SnGe$_4$SiN$_8$ (space group R3m, No. 160) / evGW@r2SCAN / calculated band gap: 2.76 eV
pyrite-type SnO2 (space group Pa-3), +0.5% uniaxial strain along [111] / PBEsol / wavenumber of the lowest-lying optical phonon at the Brillouin zone centre (negative if imaginary): 95.10 1/cm
ordered GaTe$_{0.5}$Se$_{0.5}$ (space group R3m, No. 160) / rev-vdW-DF2 / c$_{33}$: 31.01 GPa / c$_{44}$: 9.54 GPa / ν$_{VRH}$: 0.246
Hf$_2$CSb (space group P6$_3$/mmc, No. 194) / HISS / density of states within about 0.2 eV of the Fermi energy: 0.361 states/eV per atom